Within PET-MAD-S 1.6 (machine-learned potential), CsBr (#221) (with the lattice vectors of TlBr) is found to have a Voigt–Reuss–Hill shear modulus of 19.87 GPa, a polycrystalline Young's modulus (Hill) of 51.55 GPa, a single-crystal elastic constant C11 of 60.69 GPa, a single-crystal elastic constant C12 of 33.16 GPa, a single-crystal elastic constant C44 of 25.41 GPa and a νH of 0.297. As measured, unstrained CsBr (CsCl type, Pm-3m) has a shear modulus of 8.9 GPa (single crystal, 286 K, Hill average of single-crystal constants, ultrasonic pulse) and a Poisson's ratio of 0.263 (single crystal, 286 K, Hill average of single-crystal constants, ultrasonic pulse). As measured, unstrained CsBr (cubic, Pm-3m) has a Young's modulus of 23 GPa (293 K, polycrystal average from single-crystal data).

Within PET-OMAD-S (machine-learned potential), WTaC (#156) is found to have a Voigt–Reuss–Hill shear modulus of 121.6 GPa, a polycrystalline Young's modulus (Hill) of 318.1 GPa, a single-crystal elastic constant C11 of 455.4 GPa, a single-crystal elastic constant C12 of 157.6 GPa, a single-crystal elastic constant C13 of 196.9 GPa and a single-crystal elastic constant C33 of 474.3 GPa.